## Sr2YCu3O6, (101)-oriented film, thickness ≈ 11 Å, indices referred to the ordered cell, Ag substituted for the outermost Cu
vdW-DF-C09 results
remark: doubtful
density of states within about 0.2 eV of the Fermi energy: 0.332 states/eV per atom

## ScZrRuGa (P4mm)
r2SCAN results
calculated bandgap: 0.0 eV

## Ti2As(001) surface (I4/mmm), 21.1 Å thin film
r2SCAN results
work function: 3.1 eV

## MnSe2O5 (C2/c), (001) surface, 12.7 Å film
r²SCAN+rVV10 results
remark: doubtful: it includes the strain energy of another functional's geometry
specific surface energy: 0.4 J/m²

## PbBi2S4 (R-3m), freestanding sheet, 2L
HSE06 results
electron affinity: 5.1 eV

## Ca2CuO3 (Immm), Y substituting for Ca, 25% Y
HSEsol results
density of states within about 0.4 eV of the Fermi energy: 0.193 states/eV per atom

## Mg5LaAg4 (P4/mmm)
r2SCAN results
formation enthalpy: -0.2 eV/atom

## CaLaYAg(110) surface (P4mm), 10.2 Å thin film
HSE06 results
calculated bandgap: 0.0 eV